Formula; Case; Functional; Remark; Initial-state Ga 1s binding energy relative to the average for gallium in the defect-free film [eV]; Ga 1s binding energy shift without final-state effects, relative to the same atom in the absence of the defect [eV]
amorphous In-Ga-Zn oxide (In:Ga:Zn = 1:4:1); "Ga atom (bonded to 4 O; 2.81 Å from the defect) at an O vacancy holding two H (charge +2; as one H on metal and a hydroxyl; the missing O was bonded to 3 Ga; nearest metals Ga at 1.5 Å, Zn at 2.9 Å, Ga at 3.0 Å, Ga at 3.0 Å and Ga at 3.0 Å)"; DFT-r2SCAN; "not checked against measurements; a learned potential made the glass; includes a lasting rearrangement of the glass; without the cell's charged background, about 0.2 eV higher per unit of positive charge; with the core hole its sign may differ"; 0.25; 0.12
Ga2O3 in the amorphous state; "Ga atom (bonded to 5 O; to 6 O without the defect; 2.29 Å from the defect) at an O vacancy with one H 2.6 Å away (charge -1; as H on metal; the missing O was bonded to 4 Ga; the metals nearest to the vacant site are Ga at 1.5 Å, Ga at 1.8 Å, Ga at 2.3 Å, Ga at 2.3 Å and Ga at 3.3 Å)"; DFT-r2SCAN; "not checked against measurements; a learned potential made the glass; metals trap two of the electrons; without the cell's charged background, about 0.2 eV higher per unit of positive charge; with the core hole its sign may differ"; -0.25; 0.26
amorphous In-Ga mixed oxide with a molar In-to-Ga ratio of 1:2; "Ga atom (bonded to 5 O; 2.41 Å from the defect) at an O vacancy (charge +2; the missing O was bonded to 2 In and 2 Ga; nearest metals In at 2.0 Å, Ga at 2.3 Å, Ga at 2.4 Å, In at 2.5 Å and In at 3.5 Å)"; DFT-r2SCAN; "not checked against measurements; a learned potential made the glass; without the cell's charged background, about 0.2 eV higher per unit of positive charge; with the core hole its sign may differ"; -0.14; 0.18